When In_Fe in iron(II) telluride (FeTe) (Cmme, #67) (under -2.4% of biaxial strain in the (001) plane, 1 in 16) is calculated with MACE-MPA-0 (machine-learned potential) (remark: doubtful: it includes the strain energy of another functional's geometry), the substitutional energy is 1.11 eV.
When K4ZnPAs (R3m) is calculated with r²SCAN, the calculated largest energy gap near the Fermi level is 1.222 eV and the calculated occupied-unoccupied gap is 1.222 eV.
When the W6C5 (0 1 0) surface (C2/m, #12) (9.1 Å film) is calculated with PET-MAD-S 1.6 (machine-learned potential), the specific surface energy is 2.88 J/m².
We ran r2SCANh on Cl_Te (site 1 of 2) in ordered WS0.75Se0.75Te0.5 (P3m1, #156) (1 in 6) (remark: doubtful) and found that its total spin magnetic moment of the cell is 0.500 μ_B and its maximum atom-resolved spin moment is 0.112 μ_B.
When Sb6Se2Te7 (C2/m, #12) is calculated with PET-OMat-S+D3(BJ) (machine-learned potential) (remark: without LO-TO splitting), the highest phonon wavenumber at q = 0 (without LO–TO splitting) is 167 cm^-1.
When the (1 1 0) surface of magnesium oxide (MgO) (Fm-3m, #225) (9.0 Å film) is calculated with PBEsol+D3(BJ), the electron affinity (EA) is 2.72 eV. Experimentally, MgO (rocksalt, Fm-3m) has an electron affinity of 0.85 eV (300 K).
We ran GGA-PBEsol on YSc7In4N12 (I4mm, #107) and found that its ΔE_mix vs. P4/mmm Sc2InN3 and P4/mmm Y2InN3 is 13.88 meV/atom.
We ran PET-OMAD-S (machine-learned potential) on neutral B_i in MgPt2In3 (R3m, #160) (24-atom cell, from the pure elements) and found that its E_f is 2.08 eV.